Computed values

According to HSE06, silicon at an interstitial site (Si_i) in zinc-blende aluminum arsenide (F-43m) (charge +2) has a distance from Si to Al (the 4 nearest Al) of 2.65 Å, a stretching force constant between Si and Al (the 4 nearest Al) of 3.8 eV/Å², a distance from Si to As (the 6 nearest As) of 2.83 Å and a stretching force constant between Si and As (the 6 nearest As) of 0.6 eV/Å².